Simulation summary

* TlScSnS<sub>3</sub> (space group #63): r²SCAN+rVV10 shifted to the HSE06 gap refractive index in the long-wavelength limit 2.97, high-frequency dielectric constant 8.82, index of refraction at 589 nm 3.21, long-wavelength birefringence 0.139, birefringence (λ = 589 nm) 0.019, direct absorption onset at α = 1 μm⁻¹ 1.66 eV